Simulation summary

CuIr(100) slab in C2/m, #12, 4.3 Å slab | r2SCAN | surface energy σ: 1.95 J/m²
RbZnP in P-6m2, (11-20) surface, 6.1 Å film | SG4 (remark: doubtful: it includes the strain energy of another functional's geometry) | surface energy σ: 0.47 J/m²
Mg3IrCu2 in P-3m1, neutral Cu-on-Mg antisite (next to 5 Cu and 3 Ir), 48-atom cell, from the pure elements | r²SCAN+rVV10+SOC (remark: doubtful: it includes the strain energy of another functional's geometry) | energy of formation: 0.73 eV
Al4Ni2RhIr, (11-20)-oriented film, t_film ≈ 8 Å, surface ∥ parent {110}_cubic, outermost Al → Ga | PBEsol | WF: 4.93 eV
Cu2SrBaO8 in P1, #1 | HSE06 | excess enthalpy over a mechanical mixture of P-1 BaCuO4 and P-1 SrCuO4: 5.858 meV atom⁻¹
Al3CuRu2(001) slab in Pmma, #51, 12.6 Å slab | HSE12s | WF: 4.78 eV
Bi4STeSe4 in Cm | HSE06+D3 | excess enthalpy over a mechanical mixture of Cm Bi4STe5 and Cm Bi4SSe5: -3.789 meV atom⁻¹
zircon-type CrLuO4(110) slab, 4.9 Å slab | HSE06 | calculated E_gap: 2.41 eV
HgCu2SiS4 in I-42m, #121 | PBEsol | lowest q = 0 optical phonon frequency ν_opt (minus sign if imaginary): 44.35 cm-1
Mg2ZrRh in F-43m, Sn substituting for Mg (next to 4 Mg and 4 Zr), 1 in 16 | r²SCAN+SOC | near-Fermi-level density of states (DOS, window half-width ≈ 0.4 eV): 0.726 states/eV per atom
Zn2ZrSc(110) slab in P4/mmm, #123, 6.9 Å slab | r²SCAN+SOC | surface energy σ: 1.58 J/m²
Cu4CaP2(001) slab in P42/mnm, #136, 9.4 Å slab | SOGGA | near-Fermi-level density of states (DOS, window half-width ≈ 0.2 eV): 0.191 states/eV per atom
Fe3HoC2 in P6/mmm, #191 | r2SCAN | calculated E_gap: 0.00 eV
TiNbCo2Cu in Pmc21 | r2SCAN (remark: doubtful: the cell and its end members may not have kept one structure) | excess enthalpy over a mechanical mixture of P4/mbm Ti2Co2Cu and P4/mbm Nb2Co2Cu: 5.788 meV atom⁻¹
RhSrKH6 in F-43m, #216 | HSE06 | a: 7.743 angstrom | ρ: 3.372 g cm⁻³ | avg. NN distance rNN: 1.902 angstrom | minimum atomic pair distance r_min: 1.659 angstrom
Al2S2Se in C2/m, #12 | SevenNet-l3i5+D3(BJ) (machine-learned potential) | compression modulus: 32 GPa
NiNaO2(010) slab in P21/c, #14, 9.0 Å slab | PBEsol+DMFT | largest local d moment surviving at long times in the paramagnet: 1.806 Bohr magnetons | largest equal-time local magnetic moment of any d shell: 1.874 Bohr magnetons
Ru2EuP2 in I4/mmm, #139, copper replacing ruthenium (CuRu), 1 of 10 replaced | HSE06 (remark: doubtful: it includes the strain energy of another functional's geometry) | substitution energy: 2.39 eV
Zn8S3Se4Te in Pm, #6, neutral native selenium interstitial (Se_i), 32 atoms/cell | PBEsol+D3(BJ) | calculated maximum gap around the Fermi energy: 0.945 eV | calculated energy of the lowest unoccupied state relative to the highest occupied state: 0.945 eV
NaAg11Sb4O16 in P2 | r2SCAN (remark: doubtful: the cell and its end members may not have kept one structure) | excess enthalpy over a mechanical mixture of P4122 Ag3SbO4 and P4122 Na3SbO4: 0.480 meV atom⁻¹
MoCu2Br6 in R-3, #148, two-dimensional crystal, number of layers: 2 | HSE06+D3(BJ) | magnetic moment per atom: 0.22 μ_B/atom
RhCa2F8(001) slab in C2/m, #12, 12.7 Å slab | vdW-DF2 | near-Fermi-level density of states (DOS, window half-width ≈ 0.2 eV): 0.546 states/eV per atom | near-EF spin polarization: -97.57 % | highest spin magnetic moment among all atomic sites: 0.653 Bohr magnetons
Cd3Zn2S3Te2 in Cm | HSE06 | calculated direct band gap: 1.462 eV
Ru3Co4Ge2Si2 in P3m1, Mn substituting for Ru (7-fold site), 1 in 9 | r2SCAN | substitution energy: -0.25 eV